Calculated properties

Q: What does PBEsol+DMFT give for TaMo<sub>3</sub>CN in Imm2, orthorhombic?
A: The largest lasting moment of a d shell in the paramagnet is 0.060 μB, the largest instantaneous moment of a d shell is 1.741 μB and the mass enhancement of the quasiparticles is 1.104.

Task: estimate the PBEsol+DMFT result for NbMo2In9 in Fmmm.
Answer: largest lasting moment of a d shell in the paramagnet 0.732 μB, largest instantaneous moment of a d shell 1.946 μB and mass enhancement of the quasiparticles 1.790

Q: What does PBEsol+DMFT give for Nb<sub>4</sub>CN<sub>3</sub> in Cmm2, orthorhombic?
A: The largest lasting moment of a d shell in the paramagnet is 0.094 μB, the largest instantaneous moment of a d shell is 1.607 μB and the mass enhancement of the quasiparticles is 1.081.

Q: What does PBEsol+DMFT give for PdNiSn<sub>4</sub> in P4/mmm, tetragonal?
A: The largest lasting moment of a d shell in the paramagnet is 0.056 μB, the largest instantaneous moment of a d shell is 0.962 μB and the mass enhancement of the quasiparticles is 1.083.

Q: What does PBEsol+DMFT give for NiAgCu3 in R3m?
A: The largest lasting moment of a d shell in the paramagnet is 0.312 μB, the largest instantaneous moment of a d shell is 1.008 μB and the mass enhancement of the quasiparticles is 1.767.

Task: estimate the PBEsol+DMFT result for Rb<sub>2</sub>CrH<sub>5</sub> in P4/mmm, tetragonal (remark: not the ground state).
Answer: largest lasting moment of a d shell in the paramagnet 3.352 μB and largest instantaneous moment of a d shell 3.523 μB

Task: estimate the PBEsol+DMFT result for CrNi3S4 in P-43m.
Answer: largest lasting moment of a d shell in the paramagnet 0.214 μB, largest instantaneous moment of a d shell 1.915 μB and mass enhancement of the quasiparticles 1.525

Q: What does PBEsol+DMFT give for Co2Si in P-62m?
A: The largest lasting moment of a d shell in the paramagnet is 0.401 μB, the largest instantaneous moment of a d shell is 1.448 μB and the mass enhancement of the quasiparticles is 1.753.

Q: What does PBEsol+DMFT give for Ba3FeBi2O9 in P-3m1 (+2.25% shear strain between [11-20] and [1-100])?
A: The largest lasting moment of a d shell in the paramagnet is 4.450 μB and the largest instantaneous moment of a d shell is 4.515 μB.

Q: What does PBEsol+DMFT give for ZrNi<sub>2</sub>B<sub>2</sub> in I4/mmm, tetragonal?
A: The largest lasting moment of a d shell in the paramagnet is 0.092 μB, the largest instantaneous moment of a d shell is 1.077 μB and the mass enhancement of the quasiparticles is 1.199.

Q: What does PBEsol+DMFT give for PdCuS<sub>2</sub> in Pmna, orthorhombic (at the lattice parameters of PtCuS<sub>2</sub>)?
A: The largest lasting moment of a d shell in the paramagnet is 0.033 μB, the largest instantaneous moment of a d shell is 0.843 μB and the mass enhancement of the quasiparticles is 1.035.

Q: What does PBEsol+DMFT give for Mn3Ge in I4/mmm (remark: not the ground state)?
A: The largest lasting moment of a d shell in the paramagnet is 2.015 μB and the largest instantaneous moment of a d shell is 2.627 μB.